Computed values

When gaseous TaCl2(NH2)3 is calculated with PBE0-D3(BJ), the Ta-Cl distance (centre to ligand) is 2.350 Å, the shortest Ta-N distance (centre to ligand) is 1.942 Å, the longest Ta-N distance (centre to ligand) is 1.980 Å, the intrinsic atomic orbital charge on the central Ta is 1.58 e and the Bader charge on the central Ta is 2.75 e.
When gaseous TaCl(NH2) (name: amidochlorotantalum) is calculated with ωB97X-D3(BJ) (remark: a ground state's spin is unsure), the Ta-Cl distance is 2.285 Å, the Ta-N distance is 1.945 Å and the Cl-Ta-N angle is 147 degrees.
When gaseous TaCl2 (name: tantalum dichloride) is calculated with ωB97X-D3(BJ) (remark: a ground state's spin is unsure), the Ta-Cl distance (center to ligand) is 2.297 Å and the Cl-Ta-Cl angle is 180 degrees.
When the exit-channel complex of the gas-phase TaCl₅ + Al(CH₃)₃ → Ta(CH₃)Cl₄ + Al(CH₃)₂Cl ligand exchange (spin singlet) is calculated with ωB97X-D3(BJ), the Ta-Cl distance (bond that the reaction breaks) is 2.59 Å, the Ta-Cl Mayer bond order (bond that the reaction breaks) is 0.52, the Al-C distance (bond that the reaction breaks) is 5.08 Å, the Al-C Mayer bond order (bond that the reaction breaks) is 0.00, the Ta-C distance (bond that the reaction forms) is 2.13 Å and the Ta-C Mayer bond order (bond that the reaction forms) is 1.14.
We ran ωB97X-D3(BJ) on the bimolecular gas-phase exchange TaCl₅ + SiH₂I₂ → TaCl₄I + SiH₂ClI and found that its Ta-Cl distance (reacting bond in the first reactant) is 2.27 Å, its Ta-Cl Mayer bond order (reacting bond in the first reactant) is 1.22, its Hirshfeld charge on the Ta in the first reactant is 0.61 e, its Si-I distance (reacting bond in the second reactant) is 2.41 Å, its Si-I Mayer bond order (reacting bond in the second reactant) is 1.18 and its Hirshfeld charge on the Si in the second reactant is 0.24 e.